| formula | case | functional | shortest bond from adsorbate Al to surface Ni [Å] |
|---|---|---|---|
| AlMe2Cl adsorbed on the bare NiAl(110) surface | not dissociated, surface concentration 1.08E14 cm-2 | vdW-DF2 | 2.63 |